| Crystal | Symmetry | System | Method | Remark | [E(slab + n Cl) − E(slab) − (n/2) E(Cl2)]/n without ZPE [eV] |
|---|---|---|---|---|---|
| ruthenium (Ru) | P6_3/mmc | freestanding (11-20) thin film (t = 0.68 nm), slab of 5 atomic layers, ordered Cl adlayer (5 atoms/nm²) on the top surface | r2SCAN meta-GGA | not checked against measurements; magnetic here, unlike the bulk, perhaps spuriously | -2.63 |